[DD-RSH-CAM] ZnTe, Si interstitial defect (Si_i): distance from the Si atom to its nearest neighbour, Zn (charge +2) = 2.82 Å, distance from the Si atom to its nearest neighbour, Zn (charge 0) = 2.31 Å